## a free-standing (211) film of 2 cation layers cut from antipolar orthorhombic (Pbca) ZrO2, indexed on a 10.1 × 5.3 × 5.1 Å cell, bare
r2SCAN+rVV10 results
remark: not checked against measurements; it may have no barrier to the lower form; only metastable
energy relative to the most stable structure found for this film: 46 meV per cation